When TiPd (P4/nmm) is calculated with r2SCAN, the ρ is 8.159 g/cm3, the mean nearest-neighbor separation is 2.610 Å, the a-axis length is 3.224 Å, the length of lattice vector c is 6.042 Å and the average nearest-neighbor distance at the 12-coordinate Pd site is 2.864 Å. We ran r2SCAN on Cs2TeO4 (cesium tellurate) (I4/mmm) and found that its ρ is 5.947 g/cm3, its mean nearest-neighbor separation is 2.209 Å, its a-axis length is 4.052 Å, its length of lattice vector c is 15.56 Å and its average nearest-neighbor distance at the 9-coordinate Cs site is 3.109 Å. We ran PBEsol on GaHBr (C2/m) and found that its ρ is 3.233 g/cm3, its mean nearest-neighbor separation is 2.109 Å, its a-axis length is 17.26 Å, its unit-cell parameter b is 4.276 Å, its length of lattice vector c is 4.329 Å and its angle between the a and c axes of the conventional cell is 104.5 °. When LiRhIn2 (Fm-3m) is calculated with PBEsol, the ρ is 8.494 g/cm3, the mean nearest-neighbor separation is 2.783 Å, the a-axis length is 6.427 Å and the average nearest-neighbor distance at the 8-coordinate Rh site is 2.783 Å. When Sc3Ir3Rh3AlGa2 (Imm2) is calculated with r2SCAN, the ρ is 11.03 g/cm3, the mean nearest-neighbor separation is 2.673 Å, the a-axis length is 4.384 Å, the unit-cell parameter b is 13.15 Å, the length of lattice vector c is 6.195 Å and the Ga–neighbour distance averaged over the 8 closest atoms is 2.692 Å. We ran r2SCAN on bcc ruthenium and found that its ρ is 12.00 g/cm3, its mean nearest-neighbor separation is 2.629 Å, its a-axis length is 3.036 Å and its d_min(Ru–any atom) is 2.629 Å. Experimentally, Ru (hexagonal close packed, P63/mmc) has a density of 12.2 g/cm³. When TaNbAsSb (Pc) is calculated with r2SCAN, the ρ is 10.07 g/cm3, the mean nearest-neighbor separation is 2.673 Å, the a-axis length is 5.076 Å, the unit-cell parameter b is 5.084 Å, the length of lattice vector c is 6.526 Å and the angle between the a and c axes of the conventional cell is 112.9 °. We ran r2SCAN on NaIF6 (R-3) and found that its ρ is 3.905 g/cm3, its mean nearest-neighbor separation is 2.088 Å, its a-axis length is 7.290 Å, its length of lattice vector c is 7.313 Å and its average nearest-neighbor distance at the 12-coordinate Na site is 2.805 Å. When V2Se2BrCl (Pm) is calculated with rVV10, the ρ is 4.571 g/cm3, the mean nearest-neighbor separation is 2.494 Å, the Br–neighbour distance averaged over the 3 closest atoms is 2.686 Å and the Cl–neighbour distance averaged over the 3 closest atoms is 2.569 Å. We ran PBEsol on Mg2ZnGa5 (Cmmm) and found that its ρ is 5.519 g/cm3, its mean nearest-neighbor separation is 2.862 Å, its a-axis length is 5.737 Å, its unit-cell parameter b is 8.381 Å, its length of lattice vector c is 5.790 Å and its average nearest-neighbor distance at the 12-coordinate Mg site is 2.909 Å. We ran r2SCAN on BaRhSiO6 (P312) and found that its ρ is 4.899 g/cm3, its mean nearest-neighbor separation is 1.899 Å, its a-axis length is 4.958 Å and its average nearest-neighbor distance at the 6-coordinate Rh site is 1.927 Å. We ran r2SCAN on Ba2AgAuSb2 (P-6m2) and found that its ρ is 7.219 g/cm3, its mean nearest-neighbor separation is 3.070 Å, its a-axis length is 4.827 Å, its length of lattice vector c is 9.381 Å and its average nearest-neighbor distance at the 3-coordinate Sb site is 2.787 Å.